Relaxed structures from a DFT study of interstitial O near the interface of Al2O3 on cation-terminated In0.5Ga0.5As(001)

They can include metastable forms and reference structures, such as a clean host or a free molecule. Learned potentials proposed many of the starting structures, and made any amorphous part.

A periodic cell (Al58As48Ga28H2In28O99), relaxed in r2SCAN:
263
Lattice="11.849 0 0 0 11.7451 0 0.4268 0.5867 31.418" pbc="T T T"
In 0.559 0.071 0.04
In 6.518 5.601 0.036
Ga 9.032 3.113 0.122
O 7.909 10.577 0.103
Ga 2.595 3.406 0.233
In 11.496 6.5 0.261
In 6.168 0.032 0.411
Ga 9.012 9.246 0.82
Ga 2.925 9.03 0.966
As 4.375 4.741 1.542
As 7.627 1.779 1.68
As 10.226 4.686 1.673
As 7.545 7.46 1.732
As 1.706 1.678 1.79
As 1.518 7.38 1.928
As 10.568 10.776 1.859
As 4.444 10.603 1.969
In 11.884 3.189 3.112
In 5.914 3.252 3.09
Ga 9.036 0.333 3.22
Ga 8.88 6.071 3.247
Ga 3.114 6.043 3.252
In 6.019 8.953 3.275
In 0.063 9.107 3.319
Ga 3.037 0.338 3.361
As 7.652 10.52 4.629
As 4.467 1.775 4.724
As 10.315 1.812 4.715
As 1.688 4.582 4.653
As 7.524 4.618 4.693
As 4.357 7.588 4.74
As 10.296 7.557 4.686
As 1.703 10.541 4.764
In 6.054 0.228 6.131
In 0.106 6.108 6.114
Ga 8.967 9.058 6.141
In 11.911 0.292 6.155
Ga 3.043 3.184 6.174
Ga 8.933 3.217 6.178
In 5.991 6.127 6.178
Ga 3.042 9.081 6.218
As 1.679 1.731 7.641
As 7.605 1.718 7.639
As 4.393 4.658 7.638
As 10.334 4.673 7.614
As 1.665 7.592 7.63
As 7.595 7.617 7.626
As 4.433 10.548 7.637
As 10.323 10.535 7.608
Ga 3.051 0.265 9.09
Ga 8.978 0.252 9.091
In 6.007 3.199 9.099
In 11.92 3.201 9.101
Ga 3.039 6.131 9.084
Ga 8.982 6.152 9.069
In 6.002 9.072 9.118
In 11.908 9.067 9.086
As 7.621 4.694 10.542
As 1.66 10.546 10.538
As 4.407 1.736 10.563
As 10.342 1.712 10.572
As 1.66 4.702 10.554
As 4.413 7.567 10.564
As 10.338 7.584 10.571
As 7.617 10.536 10.567
In 6.053 0.305 12.022
Ga 3.032 3.232 11.982
Ga 8.991 3.231 11.998
Ga 3.005 9.04 11.959
Ga 8.962 9.042 12.019
In 11.939 0.251 12.064
In 6.048 6.144 12.063
In 11.94 6.146 12.081
As 4.398 10.506 13.343
As 1.659 1.824 13.467
As 7.634 1.819 13.481
As 10.36 4.643 13.538
As 4.413 4.658 13.474
As 1.668 7.653 13.542
As 10.315 10.486 13.487
As 7.653 7.592 13.565
Ga 3.079 0.279 14.726
Ga 8.999 0.301 14.874
Ga 3.06 6.131 14.917
In 5.99 9.146 14.884
In 5.972 3.203 14.994
Ga 9.019 6.072 15.049
In 11.94 3.223 15.092
In 11.811 9.001 15.058
As 1.616 10.715 16.188
As 4.505 1.476 16.311
As 7.469 10.775 16.288
As 4.502 7.572 16.368
As 10.38 1.587 16.479
As 7.646 4.554 16.51
As 1.778 4.724 16.469
As 10.382 7.444 16.668
Ga 2.906 9.07 17.39
Ga 8.769 9.127 17.482
Ga 3.088 2.928 17.6
In 6.428 6.462 17.776
In 0.446 0.5 18
Ga 8.893 2.839 17.974
O 1.532 8.019 18.133
In 6.1 0.409 18.256
In 0.5 6.205 18.282
O 7.389 8.181 18.375
O 1.643 2.143 18.558
O 7.874 1.51 18.892
O 4.359 3.353 18.915
H 9.665 3.727 18.986
O 2.824 10.041 19.067
O 8.77 10.18 19.106
O 3.404 6.048 19.489
O 4.352 0.72 19.568
Al 1.368 8.999 19.573
O 5.744 10.267 19.648
O 0.766 4.651 19.742
Al 7.24 9.321 19.742
Al 4.609 4.859 19.762
O 6.103 5.848 19.773
O 11.514 9.352 19.816
O 11.7 11.775 19.931
Al 1.188 2.979 20.042
Al 10.22 10.665 20.104
Al 4.06 10.806 20.116
Al 4.407 2.266 20.543
O 11.828 6.986 20.457
Al 8.057 1.491 20.71
O 11.501 2.522 20.778
O 6.312 2.219 20.863
O 2.3 8.339 20.928
Al 3.141 6.836 20.976
O 9.62 0.515 21.079
O 2.637 2.953 21.063
Al 0.506 5.538 21.228
O 7.231 8.235 21.179
O 4.794 4.043 21.349
Al 6.241 6.733 21.34
Al 11.036 8.366 21.322
O 9.621 9.585 21.412
O 8.605 3.118 21.461
Al 11.465 0.867 21.601
O 3.23 10.635 21.774
Al 10.334 3.306 21.9
Al 6.748 3.708 21.873
O 7.388 11.929 21.864
O 2.171 5.681 21.973
O 4.594 6.945 21.969
O 4.347 1.215 22.133
O 11 4.928 22.201
O 1.292 0.941 22.347
O 6.972 5.456 22.335
Al 3.115 4.096 22.414
O 9.923 7.413 22.444
Al 2.194 9.266 22.449
Al 8.523 8.576 22.485
O 0.375 9.068 22.504
Al 6.032 1.102 22.553
Al 9.023 11.487 22.763
Al 2.916 12.128 22.78
O 10.905 11.458 23.001
O 11.053 2.334 23.203
O 6.56 2.71 23.319
Al 10.317 6.046 23.456
O 1.641 3.765 23.58
O 2.924 8.116 23.611
O 4.202 4.757 23.684
O 8.578 9.98 23.666
Al 1.083 2.074 23.751
Al 3.849 6.573 23.782
O 7.636 7.7 23.816
Al 11.845 10.242 23.799
O 8.877 1.176 23.893
Al 7.321 5.997 24.022
O 1.83 10.349 24.047
O 8.995 5.185 24.212
O 6.226 0.459 24.306
O 2.838 1.316 24.313
O 11.789 6.379 24.406
Al 7.377 1.784 24.55
Al 1.21 5.12 24.699
O 5.314 6.814 24.73
Al 10.352 1.674 24.842
Al 8.209 8.944 25.095
Al 2.442 8.995 25.075
O 12.124 1.435 25.177
Al 5.089 4.663 25.229
O 6.847 4.79 25.224
O 2.66 5.954 25.221
O 11.055 9.562 25.215
O 6.386 9.544 25.395
O 9.5 7.568 25.539
O 10.277 3.355 25.745
Al 8.579 4.141 25.682
Al 11.438 7.781 25.68
Al 3.715 1.489 25.846
Al 6.104 11.237 25.775
Al 5.433 8.154 25.903
O 7.877 2.514 26.021
O 4.682 3.028 25.962
O 1.283 8.321 26.185
O 3.765 8.777 26.2
O 9.799 12.231 26.213
O 1.057 4.327 26.287
O 4.627 11.856 26.475
O 8.633 9.689 26.701
Al 10.325 10.499 26.691
Al 0.75 1.05 26.791
O 4.569 5.359 26.882
O 2.387 1.566 27.049
Al 2.655 5.144 26.966
Al 9.408 6.648 27.041
O 11.174 6.576 27.02
O 12.144 11.173 27.047
Al 11.443 3.671 27.066
O 6.623 7.456 27.075
O 7.014 12.05 27.128
O 8.756 5.033 27.236
Al 8.539 1.274 27.314
Al 2.635 8.104 27.579
Al 4.87 3.629 27.727
O 11.564 2.066 27.829
O 1.956 6.462 27.955
Al 5.633 6.311 28.107
Al 7.703 8.809 28.064
O 3.117 3.864 28.169
O 10.879 9.438 28.196
Al 5.581 12.165 28.276
O 6.286 4.553 28.441
Al 12.145 6.215 28.41
O 4.215 7.57 28.366
O 4.783 2.021 28.489
O 8.817 2.648 28.497
O 8.92 7.439 28.477
O 6.174 9.649 28.559
Al 0.408 10.419 28.605
Al 2.93 2.116 28.705
Al 8.038 4.198 28.7
O 11.729 4.516 28.661
O 1.945 9.449 28.711
O 9.321 12.03 28.756
O 4.197 11.25 29.043
Al 10.613 1.411 29.218
O 2.974 12.082 29.351
Al 5.216 8.517 29.472
Al 10.072 8.451 29.464
O 8.554 9.499 29.521
O 6.186 7.033 29.744
O 11.492 7.168 29.669
O 11.802 11.778 29.721
Al 8.161 11.155 29.754
O 6.673 12.145 29.754
O 1.623 2.293 29.917
Al 2.972 10.289 29.884
Al 0.522 3.639 30.083
O 8.301 4.718 30.428
O 10.828 2.708 30.561
H 4.029 3.436 30.603
O 4.12 9.147 30.689
O 1.393 4.78 31.104
O 10.514 8.757 31.198
O 2.099 10.604 31.379

A periodic cell (Al58As48Ga28H2In28O99, charge -2), relaxed in r2SCAN:
263
Lattice="11.849 0 0 0 11.7451 0 0.4268 0.5867 31.418" pbc="T T T"
In 0.545 0.179 0.101
Ga 9.098 3.136 0.052
In 6.54 5.663 0.083
Ga 2.662 3.382 0.21
In 11.384 6.641 0.159
In 6.168 0.027 0.559
Ga 8.95 9.415 0.686
Ga 2.938 9.198 0.917
As 10.264 4.749 1.622
As 4.393 4.772 1.552
As 7.67 1.843 1.674
As 7.58 7.561 1.718
As 1.741 1.743 1.849
As 1.522 7.474 1.791
As 10.552 10.826 1.84
As 4.444 10.63 2.111
In 0.062 3.276 3.105
In 5.95 3.3 3.092
Ga 9.053 0.408 3.215
Ga 3.097 6.117 3.188
Ga 8.913 6.137 3.209
In 6.038 8.959 3.33
In 0.079 9.146 3.268
Ga 3.031 0.385 3.431
As 1.704 4.666 4.647
As 7.677 10.573 4.633
As 4.496 1.833 4.745
As 10.345 1.874 4.712
As 7.557 4.683 4.682
As 10.324 7.611 4.673
As 4.346 7.599 4.753
As 1.68 10.568 4.785
In 6.075 0.271 6.144
In 0.119 6.166 6.122
Ga 8.991 9.108 6.138
In 11.91 0.339 6.172
Ga 3.065 3.251 6.17
Ga 8.953 3.268 6.174
In 6.002 6.154 6.186
Ga 3.045 9.113 6.224
As 1.702 1.778 7.634
As 7.631 1.761 7.646
As 10.355 4.716 7.619
As 7.613 7.659 7.62
As 4.449 10.582 7.636
As 10.337 10.572 7.628
As 4.414 4.692 7.663
As 1.681 7.628 7.652
Ga 3.072 0.302 9.092
Ga 8.991 0.287 9.111
In 6.027 3.224 9.123
In 11.941 3.237 9.108
Ga 3.055 6.165 9.109
Ga 8.995 6.189 9.074
In 6.021 9.107 9.125
In 11.924 9.103 9.11
As 1.688 10.58 10.545
As 10.366 1.744 10.579
As 4.43 1.753 10.579
As 1.679 4.725 10.573
As 7.641 4.73 10.55
As 4.438 7.598 10.575
As 10.357 7.606 10.584
As 7.631 10.566 10.584
Ga 3.054 3.249 12.006
Ga 9.013 3.263 12.011
Ga 3.029 9.069 11.979
Ga 8.977 9.06 12.04
In 6.068 0.322 12.065
In 11.963 0.278 12.079
In 6.064 6.169 12.087
In 11.95 6.159 12.111
As 4.423 10.509 13.38
As 1.681 1.839 13.486
As 7.657 1.858 13.489
As 4.438 4.672 13.489
As 1.697 7.662 13.547
As 10.341 10.507 13.487
As 10.377 4.647 13.568
As 7.675 7.603 13.584
Ga 3.103 0.294 14.76
Ga 9.027 0.331 14.878
In 6.021 9.143 14.941
In 6.005 3.237 15.039
Ga 3.085 6.139 14.95
In 11.966 3.226 15.137
Ga 9.021 6.066 15.092
In 11.835 9.01 15.06
As 1.644 10.7 16.199
As 4.534 1.502 16.324
As 7.492 10.83 16.27
As 4.559 7.521 16.396
As 10.418 1.575 16.506
As 1.809 4.717 16.496
As 7.673 4.553 16.586
As 10.413 7.443 16.658
Ga 2.94 9.014 17.365
Ga 8.806 9.151 17.409
Ga 3.133 2.929 17.675
In 0.471 0.451 18.05
In 6.442 6.414 17.954
Ga 8.919 2.766 18.057
O 1.566 7.973 18.123
O 7.328 8.253 18.175
In 6.11 0.455 18.308
In 0.515 6.177 18.316
O 1.663 2.103 18.556
O 7.963 1.385 18.916
O 4.4 3.37 18.951
H 9.674 3.691 19.045
O 2.869 9.989 19.015
O 8.819 10.136 19.058
O 4.318 0.737 19.502
O 3.522 6.009 19.518
Al 1.44 8.97 19.565
Al 7.22 9.33 19.597
O 5.75 10.326 19.57
O 0.81 4.572 19.722
O 11.588 9.292 19.816
Al 4.726 4.826 19.878
O 6.198 5.834 19.94
O 11.703 11.72 19.967
Al 1.216 2.9 20.069
Al 10.235 10.611 20.118
Al 4.036 10.834 20.092
O 11.796 6.871 20.435
Al 4.483 2.217 20.589
O 6.368 2.327 20.677
Al 7.983 1.436 20.791
O 11.533 2.417 20.79
O 2.308 8.241 20.92
O 7.298 8.227 20.937
Al 3.229 6.786 21.002
O 2.631 2.899 21.094
O 9.582 12.138 21.127
Al 0.57 5.454 21.209
Al 11.069 8.278 21.3
O 4.767 3.967 21.443
O 9.689 9.467 21.368
O 8.644 2.975 21.575
O 3.101 10.585 21.634
Al 11.533 0.782 21.696
Al 6.409 6.743 21.659
Al 10.365 3.183 21.923
O 7.295 11.877 21.942
Al 6.685 3.532 21.998
O 2.206 5.642 21.977
O 4.395 1.151 22.058
O 4.636 6.891 22.055
O 11.068 4.816 22.175
Al 8.498 8.5 22.321
O 1.366 0.801 22.442
Al 3.138 4.024 22.443
Al 2.206 9.222 22.422
O 6.998 5.218 22.467
O 9.922 7.327 22.464
O 0.39 8.944 22.515
Al 8.974 11.455 22.792
Al 5.843 0.597 22.935
Al 3.098 11.958 22.938
O 10.878 11.348 23.059
O 11.136 2.229 23.209
O 7.27 7.515 23.199
O 6.437 2.412 23.374
Al 10.38 5.921 23.38
O 1.628 3.73 23.578
O 2.945 8.102 23.637
O 8.505 9.841 23.578
O 4.158 4.724 23.747
Al 1.179 1.996 23.775
Al 3.843 6.531 23.777
Al 11.818 10.11 23.791
O 4.514 11.121 23.784
O 8.97 1.173 23.887
Al 7.531 6.013 24.105
O 1.768 10.294 24.072
O 9.132 5.079 24.246
O 2.869 1.416 24.362
O 11.808 6.347 24.392
Al 7.466 1.698 24.592
O 6.672 11.943 24.563
Al 1.234 5.053 24.693
Al 10.404 1.616 24.864
O 5.224 6.707 24.858
Al 2.521 9.033 25.074
Al 7.974 9.027 25.052
O 12.165 1.442 25.228
O 6.9 4.773 25.246
O 10.97 9.336 25.186
Al 5.121 4.752 25.261
O 2.61 5.95 25.271
O 6.233 9.369 25.341
Al 5.452 10.956 25.26
O 8.452 7.301 25.381
Al 11.685 7.729 25.615
Al 8.576 4.074 25.738
O 10.259 3.264 25.797
Al 3.749 1.567 25.888
O 4.671 3.114 26.008
Al 5.34 8.02 26
O 7.861 2.449 26.09
O 1.354 8.362 26.204
O 1 4.322 26.296
O 3.762 8.812 26.295
O 9.795 12.19 26.265
O 4.725 11.928 26.525
O 8.587 9.639 26.615
Al 10.268 10.451 26.659
Al 0.797 0.994 26.812
Al 9.086 6.731 26.93
O 10.906 6.772 26.881
Al 2.591 5.132 27.021
O 4.503 5.399 26.989
O 12.153 11.108 26.993
O 2.429 1.496 27.105
Al 11.434 3.59 27.074
O 8.725 5.048 27.257
O 6.444 7.463 27.256
Al 8.549 1.308 27.442
Al 2.578 8.108 27.647
Al 4.833 3.684 27.767
O 7.174 12.017 27.827
O 11.646 2.03 27.885
O 1.769 6.484 27.919
Al 7.522 8.917 28.007
O 3.051 3.827 28.215
O 10.795 9.492 28.182
Al 5.511 6.314 28.269
Al 11.917 6.258 28.285
O 8.756 7.528 28.42
Al 5.432 12.097 28.369
O 4.88 2.103 28.493
O 4.056 7.533 28.528
O 5.931 9.718 28.456
O 8.79 2.741 28.56
O 11.684 4.531 28.62
O 6.237 4.626 28.551
Al 12.222 10.402 28.585
Al 3.072 1.938 28.749
Al 7.998 4.263 28.732
O 1.935 9.499 28.748
O 9.404 12.127 28.902
O 3.632 11.89 29.084
Al 10.75 1.36 29.293
Al 9.88 8.551 29.385
O 8.371 9.644 29.414
Al 5.134 8.57 29.483
Al 7.904 11.352 29.526
O 11.295 7.186 29.584
O 11.925 11.752 29.722
Al 2.998 10.492 29.806
O 1.743 2.195 29.945
O 6.081 7.109 29.87
Al 0.664 3.618 29.967
O 6.258 11.973 30.042
O 8.326 4.801 30.457
O 10.961 2.709 30.568
O 4.148 9.401 30.642
H 4.152 3.369 30.669
O 1.489 4.726 31.043
O 10.413 8.864 31.092
O 2.181 10.832 31.33
O 8.325 11.306 31.387

A periodic cell (Al58As48Ga28H2In28O99), relaxed in HSE06:
263
Lattice="11.849 0 0 0 11.7451 0 0.4268 0.5867 31.418" pbc="T T T"
Ga 9.084 3.128 0.026
In 6.528 5.732 0.006
In 0.628 0.099 0.103
O 7.94 10.594 0.082
Ga 2.701 3.382 0.239
In 11.449 6.594 0.245
In 6.223 11.733 0.581
Ga 3.024 9.121 0.815
Ga 9.016 9.299 0.827
As 4.442 4.778 1.524
As 10.273 4.698 1.627
As 7.701 1.818 1.664
As 1.766 1.704 1.836
As 1.597 7.456 1.791
As 7.575 7.498 1.761
As 10.62 10.786 1.861
As 4.469 10.579 2.061
In 0.074 3.225 3.101
In 5.974 3.279 3.068
Ga 9.09 0.373 3.216
Ga 3.134 6.088 3.194
Ga 8.93 6.074 3.229
In 6.048 8.937 3.341
In 0.143 9.108 3.287
Ga 3.055 0.342 3.411
As 1.716 4.631 4.626
As 7.689 10.549 4.624
As 4.518 1.804 4.713
As 10.364 1.842 4.717
As 7.56 4.636 4.689
As 10.353 7.575 4.656
As 4.367 7.574 4.76
As 1.714 10.544 4.793
In 6.082 0.246 6.131
In 0.13 6.124 6.112
Ga 9.006 9.071 6.123
In 11.924 0.304 6.168
Ga 3.071 3.213 6.151
Ga 8.958 3.229 6.18
In 6.013 6.119 6.184
Ga 3.06 9.081 6.236
As 7.621 1.731 7.645
As 1.698 1.754 7.626
As 4.413 4.663 7.647
As 10.359 4.688 7.614
As 1.673 7.597 7.646
As 7.615 7.628 7.61
As 10.341 10.543 7.616
As 4.459 10.562 7.635
Ga 3.061 0.275 9.084
Ga 8.984 0.255 9.099
In 6.012 3.196 9.108
In 11.932 3.205 9.099
Ga 3.048 6.131 9.096
Ga 8.989 6.158 9.068
In 6.018 9.073 9.11
In 11.914 9.07 9.096
As 7.618 4.698 10.543
As 1.66 10.556 10.538
As 4.41 1.737 10.572
As 10.351 1.718 10.572
As 1.658 4.7 10.564
As 4.426 7.575 10.565
As 10.342 7.589 10.579
As 7.612 10.537 10.573
In 6.04 0.294 12.029
Ga 3.021 3.224 11.997
Ga 8.981 3.226 12.002
Ga 3 9.04 11.961
Ga 8.954 9.039 12.03
In 11.933 0.25 12.067
In 6.041 6.139 12.066
In 11.931 6.14 12.086
As 4.383 10.505 13.357
As 1.635 1.818 13.486
As 7.611 1.813 13.484
As 10.346 4.639 13.541
As 4.408 4.654 13.479
As 1.654 7.648 13.544
As 10.306 10.491 13.494
As 7.637 7.584 13.574
Ga 3.057 12.016 14.75
Ga 8.969 0.293 14.885
Ga 3.039 6.115 14.923
In 5.966 9.129 14.886
In 5.951 3.192 15.003
In 11.902 3.213 15.104
Ga 8.998 6.055 15.062
In 11.793 8.996 15.055
As 1.583 10.702 16.209
As 4.483 1.473 16.33
As 7.436 10.754 16.296
As 4.485 7.553 16.369
As 10.326 1.592 16.502
As 7.624 4.529 16.529
As 1.739 4.709 16.475
As 10.368 7.437 16.662
Ga 2.882 9.043 17.394
Ga 8.732 9.096 17.485
Ga 3.028 2.903 17.619
In 6.39 6.423 17.791
In 0.372 0.479 18.002
Ga 8.824 2.794 18.049
O 1.51 7.993 18.135
In 6.074 0.374 18.265
In 0.465 6.191 18.285
O 7.356 8.14 18.372
O 1.565 2.119 18.561
O 4.307 3.321 18.929
O 7.79 1.484 18.983
H 9.575 3.698 19.065
O 2.825 10 19.072
O 8.731 10.142 19.103
O 3.349 5.996 19.5
O 4.343 0.685 19.564
Al 1.367 8.968 19.576
O 0.642 4.616 19.73
Al 7.215 9.261 19.749
O 5.741 10.245 19.677
Al 4.559 4.821 19.787
O 6.053 5.802 19.777
O 11.536 9.356 19.842
O 11.574 11.789 19.922
Al 1.087 2.955 20.041
Al 10.169 10.619 20.122
Al 4.048 10.776 20.127
O 11.797 6.955 20.442
Al 4.306 2.249 20.53
Al 7.963 1.448 20.817
O 11.422 2.486 20.827
O 2.287 8.296 20.925
O 6.233 2.189 20.958
O 2.542 2.965 21.028
Al 3.089 6.776 20.99
O 9.504 0.443 21.142
Al 0.435 5.5 21.226
O 7.197 8.164 21.179
Al 11.031 8.329 21.319
O 4.716 4.006 21.371
Al 6.205 6.665 21.352
O 9.595 9.473 21.356
Al 11.408 0.828 21.626
O 8.539 3.065 21.568
O 3.209 10.599 21.772
Al 10.283 3.267 21.976
Al 6.707 3.644 21.98
O 2.1 5.637 21.976
O 4.552 6.862 21.966
O 4.174 1.255 22.085
O 7.282 11.971 22.081
O 10.949 4.895 22.23
O 1.236 0.902 22.375
Al 3.054 4.053 22.407
O 6.919 5.395 22.376
Al 2.188 9.22 22.44
O 9.932 7.372 22.457
Al 8.522 8.517 22.465
O 0.368 9.026 22.509
Al 5.834 1.126 22.588
Al 8.972 11.5 22.846
Al 2.851 12.06 22.819
O 10.872 11.409 22.991
O 11.027 2.321 23.276
O 6.492 2.61 23.441
Al 10.283 6.021 23.491
O 1.62 3.725 23.593
O 2.926 8.065 23.591
O 8.587 9.933 23.628
O 4.162 4.684 23.702
Al 1.071 2.036 23.789
Al 3.846 6.509 23.786
O 7.656 7.66 23.809
Al 11.838 10.211 23.782
O 8.909 1.166 23.984
O 1.831 10.301 24.028
Al 7.242 5.986 24.064
O 5.26 0.454 24.27
O 8.961 5.188 24.274
O 2.777 1.223 24.367
O 11.766 6.357 24.425
O 5.362 6.774 24.649
Al 7.419 1.747 24.653
Al 1.199 5.104 24.688
O 6.529 11.99 24.93
Al 10.35 1.708 24.952
Al 2.449 8.939 25.046
Al 8.195 8.93 25.057
O 12.117 1.472 25.246
Al 5.078 4.496 25.209
O 6.818 4.725 25.232
O 2.643 5.95 25.201
O 11.06 9.574 25.223
O 6.416 9.451 25.422
O 9.508 7.601 25.561
Al 8.557 4.146 25.745
Al 11.435 7.779 25.68
Al 3.907 1.273 25.795
O 10.272 3.377 25.839
Al 5.449 8.076 25.846
O 4.726 2.922 25.998
O 7.898 2.511 26.104
O 1.283 8.324 26.184
O 3.778 8.697 26.16
O 9.787 0.531 26.34
O 1.064 4.319 26.279
Al 6.293 10.895 26.481
O 8.59 9.758 26.65
Al 10.334 10.54 26.671
Al 0.868 1.048 26.805
O 4.554 5.326 26.826
O 4.778 11.782 26.81
Al 2.643 5.11 26.956
O 11.181 6.578 27.032
Al 9.423 6.653 27.036
O 6.633 7.393 27.041
O 12.164 11.188 27.026
O 2.537 1.419 27.073
Al 11.494 3.655 27.105
O 8.702 5.089 27.261
Al 8.558 1.369 27.485
Al 2.651 8.09 27.548
O 7.131 12.037 27.616
Al 4.857 3.68 27.728
O 11.672 2.058 27.875
O 1.968 6.46 27.939
Al 7.712 8.782 27.988
O 3.094 3.817 28.145
Al 5.619 6.335 28.094
O 10.856 9.502 28.185
O 6.096 9.688 28.157
Al 12.16 6.227 28.422
O 8.941 7.49 28.449
O 4.218 7.552 28.361
O 6.228 4.672 28.503
Al 5.432 12.273 28.532
O 4.937 2.208 28.622
O 8.674 2.763 28.594
O 2.053 9.534 28.641
Al 0.458 10.393 28.554
Al 3.088 1.988 28.729
Al 7.968 4.308 28.743
O 11.801 4.517 28.683
O 9.386 12.178 28.955
O 3.707 11.996 29.243
Al 10.836 1.325 29.296
Al 5.255 8.62 29.299
Al 10.031 8.529 29.436
O 8.438 9.571 29.43
O 11.522 7.245 29.644
O 6.272 7.217 29.686
Al 3.068 10.509 29.749
Al 8.09 11.25 29.717
O 11.965 11.713 29.725
O 1.747 2.176 29.918
Al 0.678 3.581 30.04
O 6.455 11.951 29.993
O 8.314 4.835 30.453
O 4.288 9.433 30.49
O 10.954 2.689 30.554
H 4.15 3.368 30.654
O 1.512 4.701 31.087
O 10.446 8.791 31.16
O 2.214 10.723 31.266
